DFT results

| Formula | Space group | System | Functional | Work of adhesion to Al(111) from a machine-learning potential (structure relaxed with the potential, not with DFT) [J/m^2] |
|---|---|---|---|---|
| Ag4Cd2Al3 | #160 | partner: Al(111) | a learned potential, on a structure that it relaxed and DFT didn't | 1.58 |